Simulation summary

(11-20)-oriented PdNiSi4 surface (#166), 3.9 Å slab / rev-vdW-DF2 (remark: doubtful: it includes the strain energy of another functional's geometry) / surface energy: 1.20 J/m²